{"compound": "cubic InAs", "space_group": "F-43m, #216", "system": "Te substitutional on As (Te(As)), μ_i = μ_i(pure element) for every species", "method": "r2SCAN+rVV10 with HSE06 band edges", "remark": "not checked against measurements", "formation energy ΔE_f with the Fermi level at the center of the bandgap [eV]": -0.41, "ground-state defect charge for E_F − E_V = E_g/2 [e]": 1}
{"compound": "Cu self-adatom on fcc Cu(311)", "system": "larger surface supercell with 165 sites in total, non-reconstructed", "method": "GGA-PBEsol", "remark": "not checked against measurements", "formation energy relative to the bulk [eV]": 0.24}
{"compound": "Si(110) surface with each topmost Si atom bonded to one H atom", "system": "etch step (*Si)(*SiH)2SiH + HF(g) + H2O(g) → (*Si)(*SiH)SiHF + *SiH2 + H2O(g) (HF breaking the Si-Si chain bond, with H2O as the proton's relay), 1.25 nm² supercell", "method": "transition-state theory on rev-vdW-DF2//r2SCAN+rVV10", "remark": "r2SCAN+rVV10 missed its lab check on barriers; a lower path may exist", "log₁₀ of the surface reaction rate constant k (s⁻¹) from the adsorbed state at 25 °C": -19.2, "log₁₀ of the surface reaction rate constant k (s⁻¹) from the adsorbed state at 250 °C": -6.6, "log₁₀ of the surface reaction rate constant k (s⁻¹) from the adsorbed state at 600 °C": 0.1}
{"compound": "amorphous InGaZnO4 (cooled at 3 K/ps)", "system": "O atom (neighbours Ga at 1.85 Å (which has 4 O), Ga at 1.88 Å (5 O), Zn at 1.94 Å (4 O)), defect-free, quenched sample 1, 1 eV broadening, energy scale calibrated to ZnO's measured peak", "method": "r2SCAN with a full core hole", "remark": "not checked against measurements; a learned potential made the glass", "oxygen K-edge photoabsorption cross section at peak 1 of 2 [Mb]": 1.31, "cross section at the 2nd of 2 maxima in the O K-edge NEXAFS [Mb]": 0.39}